r2SCAN+rVV10 run on a-Ga2O3-GeO2-WO3 (molar ratio 34.2:38.9:26.8) (remark: a learned potential made the glass; the cells have voids) finished: electronic dielectric constant = 3.18, ε_s = 9.85
r2SCAN+rVV10 run on a-ZrO2-Nb2O5-TiO2 (molar ratio 60.6:21.2:18.2) (remark: a learned potential made the glass) finished: electronic dielectric constant = 4.93, ε_s = 24.8
r2SCAN+rVV10 run on a-Hf0.59Si0.23Y0.18O1.3N0.41 (remark: a learned potential made the glass) finished: electronic dielectric constant = 4.38, ε_s = 17.4
r2SCAN+rVV10 run on a-Ta2O5-SiO2 (30.5 mol% SiO2, balance Ta2O5) (remark: a learned potential made the glass) finished: electronic dielectric constant = 3.84, ε_s = 16.3
r2SCAN+rVV10 run on a-Hf0.84Mg0.16O1.32N0.35 (remark: a learned potential made the glass) finished: electronic dielectric constant = 4.77, ε_s = 19.8
r2SCAN+rVV10 run on amorphous Ga62In38 oxide (remark: a learned potential made the glass) finished: electronic dielectric constant = 3.92, ε_s = 14.0
r2SCAN+rVV10 run on a-SiO2-MgO-P2O5 (molar ratio 76.3:20.6:3.1) (remark: a learned potential made the glass; the cells have voids) finished: electronic dielectric constant = 2.26, ε_s = 4.86
r2SCAN+rVV10 run on a-In2O3-SnO2-ZrO2 (29.3 mol% SnO2 and 8.1 mol% ZrO2, balance In2O3) (remark: a learned potential made the glass) finished: electronic dielectric constant = 4.44, ε_s = 17.6
r2SCAN+rVV10 run on a-B0.78C0.13H0.09 (ρ = 2.095 g/cm³) (remark: a learned potential made the glass) finished: electronic dielectric constant = 11.4, ε_s = 14.7
r2SCAN+rVV10 run on a-Al0.37Si0.34B0.29O1.13N0.36 (remark: a learned potential made the glass) finished: electronic dielectric constant = 2.75, ε_s = 6.13
r2SCAN+rVV10 run on a-Se50S28Ge17Ag5 (remark: a learned potential made the glass) finished: electronic dielectric constant = 6.61, ε_s = 9.19
r2SCAN+rVV10 run on amorphous Ti74Nb20Si6 oxide (remark: a learned potential made the glass) finished: electronic dielectric constant = 5.19, ε_s = 26.3
r2SCAN+rVV10 run on amorphous GeO2-doped SiO2 (11 mol% GeO2) (remark: a learned potential made the glass) finished: electronic dielectric constant = 2.20, ε_s = 4.04
r2SCAN+rVV10 run on amorphous Al66Hf24Y10 oxide (remark: a learned potential made the glass) finished: electronic dielectric constant = 3.31, ε_s = 11.6
r2SCAN+rVV10 run on a-La2O3-Ta2O5-TiO2-GeO2 (molar ratio 23.9:21:29:26.1) (remark: a learned potential made the glass) finished: electronic dielectric constant = 4.17, ε_s = 20.4
r2SCAN+rVV10 run on a-In2O3-MgO-GeO2 (molar ratio 49.3:43.3:7.5) (remark: a learned potential made the glass) finished: electronic dielectric constant = 4.04, ε_s = 14.1